compound; symmetry; case; theory; remark; result; measured
AgTeSe3; C2/m; holes; HSE06 with spin–orbit coupling; -; "thermoelectric power at 300 K and a carrier density of 1e+18 cm⁻³ 212 μV K⁻¹; thermoelectric power at 300 K and a carrier density of 1e+19 cm⁻³ 292 μV K⁻¹; thermoelectric power at 300 K and a carrier density of 1e+20 cm⁻³ 142 μV K⁻¹; thermoelectric power at 300 K and a carrier density of 1e+21 cm⁻³ 20 μV K⁻¹"; -
chalcopyrite cadmium germanium arsenide; I-42d; n-type conduction; r2SCAN with spin–orbit coupling; The undoped crystal's own electrons and holes change the coefficient by 10 μV/K or more up to 10¹⁸ per cm³ at 600 K and up to 10¹⁸ at 900 K, and the second set's often at heavier doping and lower temperature too. Those values hang on the gap, and on giving electrons and holes the same relaxation time. r2SCAN usually makes a gap too narrow. HSE06 gives these bands a gap of 0.52 eV; "thermoelectric power at 600 K and a carrier density of 1e+18 cm⁻³ -132 μV K⁻¹; thermoelectric power at 600 K and a carrier density of 1e+19 cm⁻³ -67 μV K⁻¹"; -
LaTa3O9; P21/m; -; r2SCAN; -; calculated electronic band gap 3.67 eV; LaTa3O9 (perovskite): band gap = 3.87 eV
Zr(HPO₃)₂ (zirconium phosphite); P-3; p-type conduction; HSE06 with spin–orbit coupling; -; "thermoelectric power at 300 K and a carrier density of 1e+18 cm⁻³ 666 μV K⁻¹; thermoelectric power at 300 K and a carrier density of 1e+19 cm⁻³ 468 μV K⁻¹; thermoelectric power at 300 K and a carrier density of 1e+20 cm⁻³ 271 μV K⁻¹; thermoelectric power at 300 K and a carrier density of 1e+21 cm⁻³ 91 μV K⁻¹"; -
Hf₂ZrNi₄As₄; Pm; -; r2SCAN; -; "root-mean-square displacement of Hf along one axis at 298 K 0.066 Å; root-mean-square displacement of Zr along one axis at 298 K 0.065 Å; root-mean-square displacement of Ni along one axis at 298 K 0.080 Å; root-mean-square displacement of As along one axis at 298 K 0.070 Å"; -
BiTe₂; C2/m; n-type conduction; r2SCAN with spin–orbit coupling; The undoped crystal's own electrons and holes change the coefficient by 10 μV/K or more up to 10¹⁸ per cm³ at 300 K, up to 10¹⁹ at 600 K and up to 10²⁰ at 900 K, and the second set's often at heavier doping and lower temperature too. Those values, of which some even have their sign reversed, hang on the gap, and on giving electrons and holes the same relaxation time. r2SCAN usually makes a gap too narrow. HSE06 gives these bands a gap of 0.15 eV; "thermoelectric power at 300 K and a carrier density of 1e+18 cm⁻³ -92 μV K⁻¹; thermoelectric power at 300 K and a carrier density of 1e+19 cm⁻³ -121 μV K⁻¹; thermoelectric power at 300 K and a carrier density of 1e+20 cm⁻³ -72 μV K⁻¹; thermoelectric power at 300 K and a carrier density of 1e+21 cm⁻³ -26 μV K⁻¹"; -
Ca2MoO5; C2; -; r2SCAN; -; "spontaneous polarization Ps 38.4 μC/cm2; switching energy barrier ΔE (upper limit) 55.3 meV per atom; potential-well depth of the polar phase (upper limit) 55.3 meV per atom; upper bound on the theoretical polarization switching field 26.1 MV/cm; total-energy difference E(nonpolar reference) − E(polar) 55.3 meV per atom"; -
Bi₂FeCrO₆ (bismuth iron chromium oxide); R3; -; r2SCAN+U and HSE06; signs depend on the cell's orientation; "piezoelectric charge constant (d11) -6.9 pC/N; piezoelectric charge constant (d14) 1.8 pC/N; piezoelectric charge constant (d15) 64.5 pC/N; piezoelectric charge constant (d22) 20.9 pC/N; piezoelectric charge constant (d31) 3.3 pC/N; piezoelectric charge constant (d33) 17.7 pC/N"; -
chalcopyrite BeSiAs₂; I-42d; -; r2SCAN; -; "average self-force constant of Be 132 N/m; average self-force constant of Si 227 N/m; average self-force constant of As 198 N/m"; -
Zn₃Sn₂O₇; Cmc2₁; -; r2SCAN; -; "upper limit of the phonon spectrum 710 cm⁻¹; highest zone-center longitudinal optical phonon frequency 710 cm⁻¹; average phonon wavenumber 340 cm⁻¹; equivalent Debye temperature for the first phonon frequency moment 652 K; widest gap in the phonon density of states 0 cm⁻¹; phonon zero-point energy EZP 63.2 meV per atom"; -
YPd₂O₄; I4₁/a; -; r2SCAN; -; "dω/dP of the highest-frequency phonon 3.8 cm-1/GPa; Grüneisen parameter γi of the highest-wavenumber mode 1.09; minimum of −∂ln ωi/∂ln V over modes with ωi ≥ 50 cm-1 0.57; bulk modulus of elasticity 173 GPa"; -
FeAuF₆; R-3; calculated at 300 K; r2SCAN+U; -; "50% thermal conductivity accumulation frequency 48 cm⁻¹; 90% thermal conductivity accumulation frequency 111 cm⁻¹"; -